Simulation summary

rhombohedral Li4AgInPb2 [R-3m] by PET-OMat-S (machine-learned potential) → Voigt–Reuss–Hill shear modulus 14.54 GPa, E_Hill 38.15 GPa, c11 63.18 GPa, c12 23.51 GPa, c13 15.25 GPa, c33 69.85 GPa
Cs2SnPbCl3Br3 [Pm] by DFT (LDA) → hole effective mass mh* harmonically averaged over directions 0.160 mₑ
KSbO3 [Pnma], +2.4% biaxial strain in the (100) plane by DFT-PBEsol → energy difference ΔE with respect to the unstrained lattice 13.21 meV/atom, average in-plane stress (tensile positive) 6.889 GPa
trigonal TiSiC2 [P3m1], (0001) in-plane biaxial strain of +3.6%, no out-of-plane cell relaxation by DFT (LDA) → theoretical band gap 1.15 eV